DFT results

amorphous In-Ga-Zn-O (In:Ga:Zn = 1:1:4), Zn atom (bonded to 4 O at 1.93 to 2.02 Å), defect-free, melt-quenched sample 6; LAK on r²SCAN geometries (remark: such values missed their lab check; a learned potential made the glass); ⁶⁷Zn C_Q 12.0 MHz
zirconium carbide (Fm-3m, no. 225), Sb incorporated on the C sublattice, Δμi ≤ 0 and vacancy E_f ≥ 0 as the only bounds on the rich limits, no limits from other compounds; RPBE on r²SCAN geometries (remark: not checked against measurements); heat of solution of bulk antimony at the Zr-rich limit 4.20 eV; heat of solution of bulk antimony at the C-rich limit 5.08 eV
alpha-germanium selenide, I incorporated on the Se sublattice; r²SCAN+rVV10 (remark: this charge state isn't settled); distance between I and its nearest neighbor Ge in the -1 charge state 2.76 Å; displacement of I from the lattice site in charge state -1 0.09 Å
zirconium silicate (I41/amd, no. 141), W incorporated on the Zr sublattice, under the most favourable growth conditions for the dopant, Δμ_W = -0.04 eV and Δμ_Zr = -5.22 eV relative to the elemental phases; r²SCAN with HSE06 band edges (remark: not checked against measurements); E_form at the VBM (q = +2) -4.57 eV; E_form at the VBM (q = +1) -1.90 eV; E_form at the VBM (q = 0) 2.10 eV; E_form at the VBM (q = -1) 8.03 eV; E_form at the VBM (q = -2) 14.67 eV; formation energy with the Fermi level at midgap 1.33 eV